Calculated properties

compound  symmetry  method  reflectance at a wavelength of 450 nm [%]  reflectance at a wavelength of 550 nm [%]  reflectance at a wavelength of 633 nm [%]  reflectance at a wavelength of 650 nm [%]
La2PdZn5 intermetallic  Cmcm, No. 63  r²SCAN  53  60  65  66
Cu4Au3Zn intermetallic  Immm, No. 71  r²SCAN  53  67  78  80
BaCuTe2Se4  I-42m  r2SCAN+rVV10  30  32  38  39
HfRhIrGa intermetallic  I-4m2, No. 119  r²SCAN  46  47  51  53
TiVMo4 intermetallic  P4/mmm, No. 123  r²SCAN  57  61  59  60
Sc5Ru6Sn intermetallic  Cmmm, No. 65  r²SCAN  43  41  36  35
CuAu3Zn4 intermetallic  R-3m, No. 166  r²SCAN  59  60  76  81
Ta2NbMo intermetallic  Fm-3m, No. 225  r²SCAN  51  49  53  54
Pt2TiAl intermetallic  Pmmn, No. 59  r²SCAN  48  48  54  55
ScZrAs2 (scandium zirconium arsenide)  P4/mmm, No. 123  r²SCAN  39  37  35  35
La2ScSnC (lanthanum scandium tin carbide)  P4/mmm, No. 123  r²SCAN  41  45  45  44
Y6C3Cl5  C2/m, No. 12  r²SCAN  18  22  24  24